Simulation summary

- CoVAl (I4mm): PBEsol (remark: without LO-TO splitting) top zone-centre optical mode 372 cm⁻¹
- Fe4Pt3Ni (Pmmm): PBEsol (remark: without LO-TO splitting) top zone-centre optical mode 256 cm⁻¹
- Ir3Ni2 (I4/mmm): PET-OMat-S (machine-learned potential) (remark: without LO-TO splitting) top zone-centre optical mode 243 cm⁻¹
- C9H5N (P-1), pressure: 0.5 GPa: r2SCAN+D3(BJ) (remark: without LO-TO splitting) top zone-centre optical mode 3217 cm⁻¹
- Sc4Ag2AuAl (R-3m): PBEsol (remark: without LO-TO splitting) top zone-centre optical mode 280 cm⁻¹
- MgHg3Se3Te (P3m1): r2SCAN (remark: without LO-TO splitting) top zone-centre optical mode 276 cm⁻¹
- MnFe2Co3 (C2/m): MACE-MPA-0 (machine-learned potential) (remark: without LO-TO splitting) top zone-centre optical mode 252 cm⁻¹
- C5H10CdN4O4S2 (P212121): r2SCAN+D3(BJ) (remark: without LO-TO splitting) top zone-centre optical mode 3575 cm⁻¹